With RPBE, we obtain for diffusion of the pair of substitutional S and a vacancy on Si sites along the (211) twin boundary in C11b MoSi2 (remark: not checked against measurements) a defect segregation energy with respect to bulk MoSi₂ (negative = bound) of -1.26 eV.